DD-PBE0 on HSE06 geometries predicts that the $\mathrm{Mn_{Ga}}$-$\mathrm{Zn_{Ga}}$ complex in wurtzite GaN (charge 0, spin 3/2, about Cs symmetry, nucleus: Ga with 4 N at 1.91 to 2.00 Å, 3.2 Å from the atom with the most spin, mean of 2 alike) (remark: the isotropic part lacks core polarization) has an A$_{iso}$(⁶⁹Ga) of 25.1 MHz and an anisotropic part (A∥ − a$_{iso}$)/2 of the ⁶⁹Ga hyperfine interaction of 1.59 MHz.